Computed values

YScO4 (Cm), at 3 GPa
functional: DFT-r2SCAN
cell volume per atom: 12 A^3/atom

NaC (P-62m)
functional: HSE06+BSE
lowest direct exciton binding energy: 1.417 eV
n_BSE(589 nm): 1.844

YPt2Cu (P4/mmm)
functional: DFT-PBEsol
cell volume per atom: 16 A^3/atom

Mg3SnSe4 (I-42m)
functional: rMS-RPBEl
calculated lowest direct band-gap energy E_dir: 2.026 eV

CsHS (R3m)
functional: AFQMC
cohesive energy of the solid: 2.972 eV per atom

La2PbSnO6 (R-3)
functional: DFT (LDA)
reciprocal of the direction-averaged inverse hole effective mass: 1.675 mₑ
G_VRH: 41.64 GPa
Hill Young's modulus E_H: 109.8 GPa
elastic stiffness coefficient c11: 216.8 GPa
elastic stiffness coefficient c12: 117.2 GPa

InPS2Se2 (P1)
functional: B1WC
calculated lowest direct band-gap energy E_dir: 3.143 eV

In2SSeTe (Cm)
functional: PET-OMat-S+D3(BJ) (machine-learned potential)
remark: without LO-TO splitting
maximum zone-center phonon frequency (no LO-TO splitting): 279 cm⁻¹